Computed values

monoclinic platinum(IV) bromide (PtBr4) [P2/c]; r2SCAN+D4; formation energy: -0.32 eV/atom; vs experiment: PtBr4 (Pbca): formation enthalpy = -156.5 kJ/mol (298 K)
monoclinic NiTi2S4 [C2/m], double counting: fixed, kelvin: 600; PBEsol+DMFT at 600 K with a fixed double counting, paramagnetic; paramagnet's gap by DMFT: 0.0 eV; mass enhancement by DMFT: 1.7; electronic heat capacity coefficient γ by DMFT, per formula unit: 7.4 mJ/(mol K²); paramagnet's largest lasting local moment along one axis by DMFT: 0.3 μB; largest instantaneous local moment along one axis by DMFT: 1.51 μB